Simulation summary

MACE-MPA-0 (machine-learned potential) gives cubic K2ReBr6 (space group Fm-3m) (+2% biaxial strain in the (111) plane) (remark: not the ground state) a strain energy of 1.502 meV atom⁻¹ and an avg. in-plane stress (+ = tension) of 0.333 GPa. GGA-PBEsol predicts that Cu2ZnSnS4 (space group I-4) (+1.6% biaxial strain in the (001) plane, other dimensions held) has a strain energy of 4.728 meV atom⁻¹ and an avg. in-plane stress (+ = tension) of 2.545 GPa. GGA-PBE gives cubic BaTiO3 (space group Pm-3m) (+2.25% shear strain between [110] and [001]) (remark: doubtful: it includes the strain energy of another functional's geometry) a strain energy of 2.560 meV atom⁻¹. GFN1-xTB (tight binding) gives ordered Sn0.0625Si0.4375Ge0.5 (space group Cm) (-2.4% biaxial strain in the (100) plane) a strain energy of 13.60 meV atom⁻¹ and an avg. in-plane stress (+ = tension) of -3.955 GPa.